Calculated properties

r2SCAN meta-GGA gives Cd6SSeTe4 in P3m1, no. 156 a formation energy of -0.61 eV/atom.
AM05 gives ReVB2 (rhenium vanadium boride) in Amm2, no. 38 a formation energy of -0.64 eV/atom.
SevenNet-0 (machine-learned potential) gives Zr2RuGe in P21/m a formation energy of -0.70 eV/atom.
RPA@r2SCAN predicts that KInS2 (potassium indium sulfide) in I-4m2, no. 119 has a formation energy of -1.19 eV/atom.
PET-OMAD-S+D3(BJ) (machine-learned potential) predicts that Ag3AsS4 in Pmn2_1, no. 31 has a formation energy of -0.11 eV/atom.
rev-vdW-DF2 predicts that ZrPt2Se6 (zirconium platinum selenide) in P-3m1, no. 164 has a formation energy of -0.70 eV/atom.
r2SCAN meta-GGA gives Y2PdNiAl4 in Amm2 a formation energy of -0.76 eV/atom.
rev-vdW-DF2 predicts that La4Pt2Cu3Ag3 intermetallic in Fmm2, no. 42 (remark: doubtful: it includes the strain energy of another functional's geometry) has a formation energy of -0.49 eV/atom.
r2SCAN meta-GGA gives Ga4Al3Sb4As3 in R3m a formation energy of -0.35 eV/atom.
HSE06 hybrid DFT predicts that ScPtBi in F-43m (remark: doubtful: it includes the strain energy of another functional's geometry) has a formation energy of -1.16 eV/atom.
SCAN gives RaCd2Bi2 intermetallic in P-3m1, no. 164 a formation energy of -0.49 eV/atom.
r2SCAN meta-GGA predicts that Cs4Na4PoTe3 in I4mm, no. 107 has a formation energy of -1.21 eV/atom.
DFT-LDA gives ordered Al0.25In0.5Ga0.25Te0.5Se0.25S0.25 in Cm, no. 8 a formation energy of -0.46 eV/atom.
HSE06 hybrid DFT gives Ca2PtO4 in Cmmm (remark: doubtful: it includes the strain energy of another functional's geometry) a formation energy of -2.08 eV/atom.
rSCAN predicts that TaZrC2 in Pmmn (remark: doubtful: it includes the strain energy of another functional's geometry) has a formation energy of -0.94 eV/atom.
r2SCAN+rVV10 gives Ti3Te in Pm-3m (remark: doubtful: it includes the strain energy of another functional's geometry) a formation energy of -0.35 eV/atom.